Computed values

gas-phase dissociation AsMe2(tBu) → AsMe2 + tBu
functional: PBE0-D3(BJ)//ωB97X-D3(BJ)
remark: not checked against measurements
dissociation energy at 0 K: 2.30 eV

gas-phase dissociation Ti(OMe)3(OSiMe3) → Ti(OMe)2(OSiMe3) + OCH3
functional: B2GP-PLYP-D3(BJ)//ωB97X-D3(BJ)
remark: not checked against measurements
dissociation energy at 0 K: 4.20 eV

reaction Co(CO)(NO)(N2)(g) → Co(CO)(N2)(g) + NO(g)
functional: CCSD(T)//ωB97X-D3(BJ)
remark: not checked against measurements; some of this molecule's thresholds have a large triples correction
dissociation energy at 0 K: 1.60 eV

gas-phase dissociation CuCl(NMe3) → CuCl + NMe3
functional: CCSD(T)//ωB97X-D3(BJ)
remark: not checked against measurements
dissociation energy at 0 K: 2.20 eV

gas-phase dissociation La(vinyl)3 → La(vinyl)2 + C2H3
functional: CCSD(T)//ωB97X-D3(BJ)
remark: not checked against measurements
dissociation energy at 0 K: 3.34 eV

the gas-phase dissociation Te(NHMe)(NEtMe) → Te(NHMe) + NEtMe
functional: r2SCAN-D4//ωB97X-D3(BJ)
remark: not checked against measurements
dissociation energy at 0 K: 1.52 eV

the gas-phase dissociation B(NH2)(NHtBu)2 → B(NH2)(NHtBu) + NHtBu
functional: PBE0-D3(BJ)//ωB97X-D3(BJ)
remark: not checked against measurements
dissociation energy at 0 K: 4.74 eV

the gas-phase dissociation SeCl(OSiMe3) → SeCl + OSiMe3
functional: B2GP-PLYP-D3(BJ)//ωB97X-D3(BJ)
remark: not checked against measurements
dissociation energy at 0 K: 2.91 eV

reaction SnF4(C2H4)(g) → SnF4(g) + C2H4(g)
functional: CCSD(T)//ωB97X-D3(BJ)
remark: not checked against measurements
dissociation energy at 0 K: 0.30 eV

gas-phase dissociation Mg(EtCp)F → MgF + EtCp
functional: CCSD(T)//ωB97X-D3(BJ)
remark: not checked against measurements
dissociation energy at 0 K: 3.53 eV

gas-phase dissociation ScCl2(NHtBu) → ScCl2 + NHtBu
functional: B2GP-PLYP-D3(BJ)//ωB97X-D3(BJ)
remark: not checked against measurements
dissociation energy at 0 K: 4.40 eV

gas-phase dissociation YCl3(OMe2) → YCl3 + Me2O
functional: CCSD(T)//ωB97X-D3(BJ)
remark: not checked against measurements
dissociation energy at 0 K: 1.50 eV

gas-phase dissociation CuCp(C2H4) → CuCp + C2H4
functional: CCSD(T)//ωB97X-D3(BJ)
remark: not checked against measurements
dissociation energy at 0 K: 1.93 eV

the gas-phase dissociation SeCl(NiPr2) → SeCl + NiPr2
functional: ωB97M-V//ωB97X-D3(BJ)
remark: not checked against measurements
dissociation energy at 0 K: 2.29 eV

the gas-phase dissociation InBr3(OMe2) → InBr3 + Me2O
functional: CCSD(T)//ωB97X-D3(BJ)
remark: not checked against measurements
dissociation energy at 0 K: 1.02 eV

gas-phase dissociation GaMe2(iBu) → GaMe2 + iBu
functional: CCSD(T)//ωB97X-D3(BJ)
remark: not checked against measurements
dissociation energy at 0 K: 3.18 eV

gas-phase dissociation Ti(NMe2)3(OSiH3) → Ti(NMe2)3 + SiH3O
functional: B2GP-PLYP-D3(BJ)//ωB97X-D3(BJ)
remark: not checked against measurements
dissociation energy at 0 K: 5.68 eV

the gas-phase dissociation LaCl3(PMe3) → LaCl3 + PMe3
functional: B2GP-PLYP-D3(BJ)//ωB97X-D3(BJ)
remark: not checked against measurements
dissociation energy at 0 K: 1.44 eV